First-principles data

Compound; System; Theory; Remark; Result
amorphous SiO2 surface with an OH density of 4.1 nm⁻²; "reaction O-H* + Ta(NMe2)5 → O-Ta(NMe2)4* + HNMe2 (Ta(NMe2)5 = pentakis(dimethylamido)tantalum) at a full inhibitor layer of bis(dimethylamino)dimethylsilane (bound by SiMe2(NMe2)2 + H* → SiC4H12N* + C2H7N; 2.1 per nm²), less one molecule per cell,, 1.45 nm² surface unit cell, gas-phase pressure of 10 Pa"; transition-state theory on r2SCAN+rVV10; "not checked against measurements; one patch of a glass that a learned potential made; the reference layer relaxed to a lower form; the slab has a lower form; with estimated vibrations"; "activation energy of the reaction from the adsorbed state, from the local Arrhenius slope at 250 °C 0.41 eV; base-10 logarithm of the Arrhenius A factor for reaction from the adsorbed precursor state in s⁻¹ at 250 °C 14.4; log10(k/s⁻¹) from the adsorbed state at 250 °C 10.4; log10 of the back-reaction rate constant in s⁻¹ at 250 °C 10.8; log10 of the reactive sticking probability at 250 °C -2.2"
amorphous Si3N4 with 4.3 NH2 and 4.3 NH per 100 Å² of surface; "reaction CHO2* + H2 → HCOOH + H* at a full inhibitor layer of HCOOH (bound by HCOOH + NH2* → CHO2* + NH3; 4.3 per nm²), 1.16 nm² surface unit cell, gas-phase pressure of 10 Pa"; transition-state theory on ωB97M-V//r2SCAN+rVV10; "r2SCAN+rVV10 missed its lab check on layers' densities and losses; its edge-sharing tetrahedra may be unusually reactive; one patch of a glass that a learned potential made; the slab has a lower form"; "activation energy of the reaction from the adsorbed state, from the local Arrhenius slope at 250 °C 2.20 eV; log10(k/s⁻¹) from the adsorbed state at 250 °C -10.8; log10 of the back-reaction rate constant in s⁻¹ at 250 °C 0.9; log10 of the reactive sticking probability at 250 °C -23.6"